Formula & Case & Method & Remark & Change in energy once the other metal atoms can change sites [eV] \\
\hline
5-fold site on the FeF3(01-12) surface & vacancy left by removing a top Fe atom (originally bonded to 5 F) and 3 F, 1.33 nm^2 surface supercell & HSE06-D3(BJ)//r2SCAN+rVV10 & not checked against measurements & -0.43 \\